Computed values

r2SCAN+SOC gives a neutral vacancy on the Cu sublattice in rhombohedral Ag2CuAl2 (space group #160) (35-atom cell) an average DOS within approximately ±0.4 eV of the Fermi level of 0.296 states/eV per atom.